Computed values

At the PBE+U level, Mn4 O8 Pb1 (space group C2/m, no. 12) shows an enthalpy of formation of -1.72 eV atom⁻¹.
According to DFT (PBE), Cd3 In2 Pt3 (space group Pmm2, no. 25) has an enthalpy of formation of -0.17 eV atom⁻¹.
At the PET-MAD-S 1.6 (machine-learned potential) level, C1 Hf1 N2 Nb2 (space group I4/mmm, no. 139) shows an enthalpy of formation of -1.19 eV atom⁻¹.
At the DFT (PBEsol) level, C3 Hf2 Ta1 (space group I4/mmm, no. 139) shows an enthalpy of formation of -0.93 eV atom⁻¹.
According to DFT (r2SCAN), In8 La1 Mn4 (space group I4/mmm, no. 139) (remark: doubtful: it includes the strain energy of another functional's geometry) has an enthalpy of formation of -0.15 eV atom⁻¹.
According to r²SCAN+D3(BJ), InGaTe2 (space group R3m) (remark: doubtful: it includes the strain energy of another functional's geometry) has an enthalpy of formation of -0.41 eV atom⁻¹.
At the SevenNet-l3i5+D3(BJ) (machine-learned potential) level, Hf1 O6 Sr2 Ti1 (space group P4/mmm, no. 123) shows an enthalpy of formation of -3.33 eV atom⁻¹.
According to DFT (PBE), Bi1 P1 Si1 Zn1 (space group R3m, no. 160) has an enthalpy of formation of 0.23 eV atom⁻¹.
According to DFT (PBEsol), Ga1 In2 Sb3 (space group Imm2, no. 44) has an enthalpy of formation of -0.08 eV atom⁻¹.
According to DFT (PBE), Fe2 Ge1 Si1 Zn4 (space group P-3m1, no. 164) has an enthalpy of formation of 0.16 eV atom⁻¹.
According to DFT (PBEsol), CoIn3 (space group P42/mnm) (remark: doubtful: it includes the strain energy of another functional's geometry) has an enthalpy of formation of -0.06 eV atom⁻¹.
At the r²SCAN+D3(BJ) level, Al8Te2Se3S3 (space group Cm) shows an enthalpy of formation of -0.76 eV atom⁻¹.